First-principles data

MACE-MPA-0 (machine-learned potential) run on Ir5CoSi2Ge [Pm] finished: K_0 = 262 GPa
PET-OMat-S (machine-learned potential) run on Pd2AgCu [Fm-3m, cubic] finished: K_0 = 132 GPa